formula & space group & case & theory & remark & highest zone-center phonon frequency [cm-1] \\
\hline
Ni3InSn2 & P6/mmm & +3% equibiaxial strain in (0001) & HSE06 & without LO-TO splitting & 246 \\
NbAuLi & Cmme & at 6 GPa & PET-OMat-S (machine-learned potential) & without LO-TO splitting & 462 \\
SrCd2P2 & P-3m1 & at the lattice parameters of CaCd2P2 & PBEsol & without LO-TO splitting & 278 \\
Hf2TaSe3Te3 & P3m1 & - & rVV10 & without LO-TO splitting & 213 \\
LaIn2BiTe4 & P2/m & +1.2% equibiaxial strain in (001) & PBEsol & without LO-TO splitting & 133 \\
ordered HfCuSiAs0.5P0.5 & P4mm & - & PET-OMat-S (machine-learned potential) & without LO-TO splitting & 303 \\
TiMoGe2Si2 & Amm2 & - & PBEsol & without LO-TO splitting & 339 \\
GaAl3N3As & Cm & at 8 GPa & r2SCAN & without LO-TO splitting & 684 \\
ZrMoSeTe3 & P3m1 & - & r2SCAN+rVV10 & without LO-TO splitting & 276 \\
Rh3In4 & R-3m & - & PBEsol & without LO-TO splitting & 195 \\
PdAg & Pm-3m & - & PBEsol & without LO-TO splitting & 190 \\
Ba3CdN2O & P4/mmm & at the lattice parameters of Ba3CoN2O & HSE06 & without LO-TO splitting & 631 \\
MgLaNi2Bi2 & P-3m1 & - & PET-OMat-S (machine-learned potential) & without LO-TO splitting & 221 \\
PrFeSi & P4/nmm & - & PBEsol & without LO-TO splitting & 390 \\
ordered In0.8Ga0.2Sb & Imm2 & +2.4% equibiaxial strain in (001), other strain components zero & PET-OMAD-S (machine-learned potential) & without LO-TO splitting & 183 \\
Pb2SrS3 & P-3m1 & - & LDA & without LO-TO splitting & 252 \\
GaAlNP & P3m1 & - & PBEsol & without LO-TO splitting & 661 \\
Cu2GeTe3 & Imm2 & -1% equibiaxial strain in (010) & PET-MAD-S 1.6 (machine-learned potential) & without LO-TO splitting & 217 \\
In2Al2As3Sb & Cm & - & r2SCAN & without LO-TO splitting & 348 \\
AgIn5Te8 & P-42m & - & r2SCAN & without LO-TO splitting & 188 \\
Mg2Zn3S2Se3 & R3m & - & PBEsol & without LO-TO splitting & 374 \\
BaAg2SiS4 & I222 & - & PBEsol & without LO-TO splitting & 507 \\
Mg5ZnO6 & P-3m1 & +1.5% biaxial strain in the (0001) plane & PBEsol & without LO-TO splitting & 657 \\
CuIn2PSe2 & I-4m2 & at 2 GPa & WC & without LO-TO splitting & 322 \\
Cd2MnS3 & P63mc & - & PBEsol & not the ground state; without LO-TO splitting & 322 \\
FeNi2Cu & P4/mmm & at the lattice parameters of FePd2Cu & PET-OMat-S (machine-learned potential) & without LO-TO splitting & 189 \\
V2Ir3Mg & P4/mmm & - & SevenNet-l3i5 (machine-learned potential) & without LO-TO splitting & 289 \\
MgHg2Be2S5 & Imm2 & - & PET-OMAD-S (machine-learned potential) & without LO-TO splitting & 561 \\
CaIn3 & Pm-3m & - & PBEsol & without LO-TO splitting & 184 \\
SrCa2PbTeSe3 & Pm & - & PBEsol & without LO-TO splitting & 220 \\
Ga4BAs3Sb2 & R3m & - & PET-OMat-S (machine-learned potential) & without LO-TO splitting & 589 \\
Mg2AlNbO6 & Fm-3m & - & HSE06 & without LO-TO splitting & 981 \\